Within rev-vdW-DF2, TiSn2S3Se3 in R3 (+1% uniaxial strain along [11-20]) is found to have an energy relative to the unstrained cell of 0.582 meV/atom and a uniaxial stress, positive in tension of 0.827 GPa.
orthorhombic In₅N₂Sb₃ in No. 44 (+1.6% uniaxial strain along [010], other dimensions held) was studied in PET-OMAD-S (machine-learned potential), where its energy relative to the unstrained cell equals 1.860 meV/atom and its uniaxial stress, positive in tension equals 1.598 GPa.
low-temperature monoclinic BaBiO₃ in No. 14 (+1.2% shear strain between [010] and [100]) was studied in DFT (PBEsol), where its energy relative to the unstrained cell equals 0.404 meV/atom and its shear stress equals 0.642 GPa.
tetragonal BaZnSb₂ in No. 129 (+1.6% biaxial strain in the (001) plane) was studied in HSE12s, where its energy relative to the unstrained cell equals 4.585 meV/atom and its mean in-plane stress, positive in tension equals 1.450 GPa.
trigonal BaCd₂P₂ in No. 164 (-3% biaxial strain in the (11-20) plane) was studied in PET-OMAD-S (machine-learned potential), where its energy relative to the unstrained cell equals 16.07 meV/atom and its mean in-plane stress, positive in tension equals -3.697 GPa.
Within DFT (PBEsol), rhombohedral RbKSrCr₂O₈ in No. 160 (+1.5% biaxial strain in the (0001) plane) is found to have an energy relative to the unstrained cell of 1.519 meV/atom and a mean in-plane stress, positive in tension of 1.039 GPa.
Within r²SCAN-L, tetragonal Mg₃TiRh₄ in No. 123 (+3.6% uniaxial strain along [001], other dimensions held) (remark: doubtful) is found to have an energy relative to the unstrained cell of 9.679 meV/atom.
Within MACE-MPA-0 (machine-learned potential), monoclinic Fe₂P₂O₇ in No. 12 (+1% uniaxial strain along [010]) (remark: doubtful: it relaxed to a cell whose proportions differ from the given one's by over 8%) is found to have an energy relative to the unstrained cell of 0.348 meV/atom and a uniaxial stress, positive in tension of 0.987 GPa.
Within DFT (r2SCAN), Ag2GeS3 in Cmc21 (-3.6% uniaxial strain along [010], other dimensions held) is found to have an energy relative to the unstrained cell of 8.239 meV/atom and a uniaxial stress, positive in tension of -3.210 GPa.
Within PET-MAD-S 1.6 (machine-learned potential), LaSF in P4/nmm (+1% biaxial strain in the (001) plane) is found to have an energy relative to the unstrained cell of 1.749 meV/atom and a mean in-plane stress, positive in tension of 1.442 GPa.
orthorhombic Cu₂ZnSiS₄ (+1.5% uniaxial strain along [010]) was studied in MACE-MPA-0 (machine-learned potential), where its energy relative to the unstrained cell equals 1.067 meV/atom and its uniaxial stress, positive in tension equals 1.235 GPa.
Within rVV10, nevskite (BiSe) (+0.75% uniaxial strain along [1-100]) is found to have an energy relative to the unstrained cell of 0.153 meV/atom and a uniaxial stress, positive in tension of 0.319 GPa.
Y3Pd2In3 in P-62m (-1.6% biaxial strain in the (0001) plane) was studied in DFT (PBEsol) (remark: doubtful), where its energy relative to the unstrained cell equals 4.432 meV/atom.
87R-SiC in No. 160 (-1.5% uniaxial strain along [1-100]) was studied in MACE-MPA-0 (machine-learned potential), where its energy relative to the unstrained cell equals 3.012 meV/atom and its uniaxial stress, positive in tension equals -6.073 GPa.
Within SevenNet-l3i5 (machine-learned potential), alpha-UH₂O₄ (+1% biaxial strain in the (100) plane) is found to have an energy relative to the unstrained cell of 0.577 meV/atom and a mean in-plane stress, positive in tension of 0.807 GPa.
Within GAM, Cs4Tl4Te4SeS in P-1 (-0.75% biaxial strain in the (001) plane) is found to have an energy relative to the unstrained cell of 0.363 meV/atom and a mean in-plane stress, positive in tension of -0.132 GPa.
Within PET-MAD-S 1.6 (machine-learned potential), Ru4NiAl5 in C2/m (-1.5% uniaxial strain along [010]) is found to have an energy relative to the unstrained cell of 2.998 meV/atom and a uniaxial stress, positive in tension of -4.852 GPa.
Within hybrid DFT (HSE06), tetragonal Al₃Mo₂Cu in No. 123 (-2% biaxial strain in the (001) plane) (remark: doubtful) is found to have an energy relative to the unstrained cell of 11.24 meV/atom.
Within PET-MAD-S 1.6 (machine-learned potential), orthorhombic WRuIr₂O₈ in No. 35 (+3% uniaxial strain along [100], other dimensions held) is found to have an energy relative to the unstrained cell of 14.38 meV/atom and a uniaxial stress, positive in tension of 13.55 GPa.
CuAl2S3I in Cm (+4.5% uniaxial strain along [100], other dimensions held) was studied in DFT (r2SCAN), where its energy relative to the unstrained cell equals 12.47 meV/atom and its uniaxial stress, positive in tension equals 3.826 GPa.
Within MACE-MPA-0 (machine-learned potential), Co7Ag in P-6m2 (+2.4% uniaxial strain along [11-20]) is found to have an energy relative to the unstrained cell of 3.778 meV/atom and a uniaxial stress, positive in tension of 4.029 GPa.
Within SevenNet-l3i5 (machine-learned potential), tetragonal NbMoCr₂N₂ in No. 99 (-1.5% biaxial strain in the (001) plane) is found to have an energy relative to the unstrained cell of 6.173 meV/atom and a mean in-plane stress, positive in tension of -5.783 GPa.
trigonal InGaP₂ in No. 156 (-1.5% biaxial strain in the (0001) plane) was studied in PET-OMat-S (machine-learned potential), where its energy relative to the unstrained cell equals 5.161 meV/atom and its mean in-plane stress, positive in tension equals -2.316 GPa.
Within PET-OMAD-S (machine-learned potential), MgCd2ZnTe4 in R3m (-0.75% biaxial strain in the (0001) plane) is found to have an energy relative to the unstrained cell of 0.839 meV/atom and a mean in-plane stress, positive in tension of -0.551 GPa.